Computed values

We ran r2SCAN + spin-orbit coupling on ZnPbP14 (space group Pnma) and found that its valence-band spin-splitting energy is 0.00 meV, its spin-splitting parameter α of the valence band is 0.00 eV Å, its spin-splitting energy ΔE (CB) is 0.00 meV and its CB spin-splitting coefficient α is 0.00 eV Å.

When KCuNpS3 (space group Cmcm, orthorhombic) is calculated with r²SCAN, the Pugh ratio (K/G) is 1.77, the speed of longitudinal sound waves is 3.55 km/s, the shear wave velocity is 2.01 km/s, the Debye sound velocity v_D is 2.24 km/s, the Debye temperature is 232 K and the minimum lattice thermal conductivity is 0.51 W/(m K).

We ran r2SCAN+U on CuMn2(AsO4)2 (space group P-1, triclinic) and found that its electron band mass is 5.80 mₑ.

When C9H12N6O5 (space group P-1, triclinic) is calculated with r2SCAN+rVV10, the m_h at 19° to [100] is 28 mₑ.

We ran r2SCAN+rVV10 shifted to the HSE06 gap on Fr3Cd2Cl7 (space group I4/mmm, tetragonal) and found that its refractive index perpendicular to the c axis at 589 nm is 1.79 and its refractive index along the c axis at 589 nm is 1.80.

We ran r²SCAN on CaNi4B (space group P6/mmm, hexagonal) and found that its ħω_p is 3.16 eV, its √⟨v_F²⟩ is 3.20 ×10⁵ m/s, its λ × ρ_0 is 17.2 ×10⁻¹⁶ Ω m², its minimum unscreened plasma frequency is 3.10 eV, its largest principal value of ω_p is 3.27 eV and its electrical resistivity times electron mean free path (ρ·λ) for transport along the best axis is 17.1 ×10⁻¹⁶ Ω m².

We ran r²SCAN on Au5Ga2Sn2 (space group C2/m, monoclinic) and found that its imaginary part of the interband dielectric function at 0.5 eV is 94, its imaginary part of the interband dielectric function at 0.75 eV is 76, its imaginary part of the interband dielectric function at 1 eV is 55, its imaginary part of the interband dielectric function at 1.25 eV is 44, its imaginary part of the interband dielectric function at 1.5 eV is 32 and its imaginary part of the interband dielectric function at 2 eV is 18.

We ran r²SCAN on V2CrNi6 (space group C2/m, monoclinic) and found that its density of states at the Fermi energy is 0.84 per eV per atom.

When C10H24ClGaN2O2 (space group P-1, triclinic) is calculated with r2SCAN+rVV10, the m_e* (15° from [1−10]) is 1.5 mₑ, the m_e* (29° from [110]) is 2.2 mₑ and the m_e* (11° from [111]) is 2.5 mₑ.

When Mg5Ag4In4 (space group I4/m, tetragonal) is calculated with r²SCAN, the reflectivity (450 nm) is 82 %, the reflectivity (550 nm) is 82 %, the reflectivity (633 nm) is 83 % and the reflectivity (650 nm) is 83 %.

We ran r²SCAN on Na2Si2O5 (space group Pbcn, orthorhombic) and found that its avg. Bader vol. (Na) is 8.8 Å^3, its avg. Bader vol. (Si) is 2.8 Å^3 and its avg. Bader vol. (O) is 19.1 Å^3.

We ran r²SCAN on WPd2Cu (space group P4/mmm, tetragonal) and found that its G is 91.8 GPa, its modulus of elasticity is 241 GPa, its Poisson's ratio is 0.31, its theoretical density is 13.5 g/cm3, its K is 214 GPa and its A^U is 0.96.